First-principles data

r2SCAN predicts that the (100) surface of Cu3Ge (I4/mmm) (7.3 Å film) has an average nearest-neighbor distance of 2.496 Å, an extent of the slab's atomic coordinates along the surface normal of 5.653 Å and a shortest interatomic contact of 2.433 Å.

r2SCAN predicts that AlNi6Cu (P4/mmm) has a mean atomic volume of 10.8 Å³/atom.

PBEsol predicts that CuAl6 (I4/mmm) has a near-Fermi-level density of states (DOS, window half-width ≈ 0.2 eV) of 0.362 states/eV per atom.

BEEF-vdW gives a neutral Se interstitial in Y8BiTe4Se3 (R-3m) (32-atom cell, from the pure elements) (remark: doubtful: it includes the strain energy of another functional's geometry) an E_f of 0.98 eV.

r2SCAN predicts that the (110) face of VO2 (Cmcm) (thickness t = 4.7 Å) has a surface energy of 0.58 J m⁻².

LDA gives a sheet of Hg4TeSO8 (P2) (2 layers) a theoretical band gap of 1.63 eV.

BEEF-vdW gives an aluminum-on-titanium substitution (Al_Ti) (site 1 of 2) in HfTi4Se8Te2 (P-3m1) (substitution level 1/12) (remark: doubtful: it includes the strain energy of another functional's geometry) an energy of substitution of 1.67 eV.

r2SCAN gives a chlorine-on-boron substitution (Cl_B) (site 1 of 3) in Ta3W3B4 (Cm) (substitution level 1/12) a near-Fermi-level density of states (DOS, window half-width ≈ 0.4 eV) of 0.365 states/eV per atom.